First-principles data

HSE06 predicts that Ag2Al2S3O in Pc has a highest zone-centre vibration of the computed cell of 885.5 cm⁻¹ and an energy of mixing from AgAlO2 and AgAlS2 in the Pna21 structure of 11.65 meV/atom.

r2SCAN predicts that RbScF2Br2 in P4/mmm has a highest zone-centre vibration of the computed cell of 553.4 cm⁻¹.

r2SCAN gives Ca3Nb2O8 in C2/m a highest zone-centre vibration of the computed cell of 887.0 cm⁻¹.

HSE06 predicts that Ag2TiS3 in Cc has a highest zone-centre vibration of the computed cell of 456.0 cm⁻¹.

PET-OMat-S+D3(BJ) (machine-learned potential) gives As2SSe2 in C2/m a highest zone-centre vibration of the computed cell of 259.8 cm⁻¹.

MACE-MPA-0+D3(BJ) (machine-learned potential) predicts that AsSeI in P21/m has a highest zone-centre vibration of the computed cell of 251.5 cm⁻¹.

HSE06 predicts that K2GeSeTe in P21/m has a highest zone-centre vibration of the computed cell of 260.7 cm⁻¹.

r2SCAN gives CaPbCdO2I2 in Cm a highest zone-centre vibration of the computed cell of 471.8 cm⁻¹.